Computed values

Q: What does r2SCAN give for ScMg2H7 (I4/mmm)?
A: The ΔHf is -0.32 eV per atom.

Task: estimate the r2SCAN result for WVGdO6 (#7).
Answer: ΔHf -2.81 eV per atom

Task: estimate the r2SCAN result for Cs3LiGe4 (Cmcm).
Answer: ΔHf -0.32 eV per atom

Q: What does HSE06 give for SrAlBO4 (P63)?
A: The ΔHf is -2.96 eV per atom.

Task: estimate the r²SCAN+rVV10 result for CdZnCl4 (P2/c).
Answer: ΔHf -1.41 eV per atom

Task: estimate the r2SCAN result for Ti3Sn (Pm-3n) (no spin).
Answer: ΔHf -0.31 eV per atom

Q: What does r2SCAN give for Ta5AuAsN3 (#156)?
A: The ΔHf is -0.67 eV per atom.

Task: estimate the r2SCAN result for RhCu3La4O12 (#2).
Answer: ΔHf -2.29 eV per atom

Task: estimate the r2SCAN result for double perovskite ReFeSr2O6 (#87).
Answer: ΔHf -2.43 eV per atom

Task: estimate the optB86b-vdW result for TlF (Pnma).
Answer: ΔHf -1.75 eV per atom
Measurements on TlF (Pbcm) find a formation enthalpy of -325 kJ/mol (298 K).

Task: estimate the r2SCAN result for Ti2TcAu (Fm-3m).
Answer: ΔHf -0.43 eV per atom

Task: estimate the r2SCAN result for Co2NaS2 (#139).
Answer: ΔHf -0.64 eV per atom

Q: What does r²SCAN+rVV10 give for BiCdSbO6 (P312)?
A: The ΔHf is -1.30 eV per atom.

Task: estimate the r²SCAN+U result for W2FeNaO8 (#13).
Answer: ΔHf -2.15 eV per atom

Task: estimate the r²SCAN+rVV10 result for ordered KW1.5Mo1.5Se3 (#174).
Answer: ΔHf -0.72 eV per atom

Task: estimate the r²SCAN+rVV10 result for Li2VO2 (P-3m1).
Answer: ΔHf -2.10 eV per atom

Q: What does r²SCAN+U give for NbCrF6 (#2)?
A: The ΔHf is -3.06 eV per atom.

Task: estimate the r²SCAN+U result for Mn3BeO4 (#121).
Answer: ΔHf -2.18 eV per atom

Task: estimate the r²SCAN+rVV10 result for Zn3Cs2TeS3 (#5).
Answer: ΔHf -1.08 eV per atom

Q: What does r²SCAN+U give for AlVB2O6 (#148)?
A: The ΔHf is -2.84 eV per atom.

Task: estimate the PBE result for Al3Os3Si4 (#229).
Answer: ΔHf -0.28 eV per atom

Q: What does r²SCAN+U give for Fe2Na3SbO6 (#12)?
A: The ΔHf is -1.79 eV per atom.

Q: What does r²SCAN+rVV10 give for Ga3AsTe3 (#8)?
A: The ΔHf is -0.38 eV per atom.

Q: What does r²SCAN+rVV10 give for ThBC8 (#2)?
A: The ΔHf is -0.05 eV per atom.

Q: What does r²SCAN+rVV10 give for Ni3RbO4 (#123)?
A: The ΔHf is -1.09 eV per atom.

Task: estimate the r²SCAN+rVV10 result for Cs2Se2 (Immm).
Answer: ΔHf -1.14 eV per atom

Q: What does PBE give for Cs2NaVS4 (Fddd)?
A: The ΔHf is -1.17 eV per atom.

Q: What does PBE give for BaSb2 (#11)?
A: The ΔHf is -0.74 eV per atom.

Q: What does HSEsol give for Au3KS2 (#166)?
A: The ΔHf is -0.46 eV per atom.

Q: What does PBE give for D022-GaMn3 (#139)?
A: The ΔHf is -0.07 eV per atom.

Task: estimate the r²SCAN+rVV10 result for MgZr(PO4)2·4H2O (#2).
Answer: ΔHf -2.05 eV per atom

Q: What does r2SCAN give for RhTbSb (#186)?
A: The ΔHf is -1.08 eV per atom.